DFT results

| Compound | Space group | Theory | Mean nearest-neighbour (NN) distance of thallium for a coordination number of 8 [Å] |
|---|---|---|---|
| Ta3Mn3Ir3AlTl2 | Imm2 | r²SCAN | 2.752 |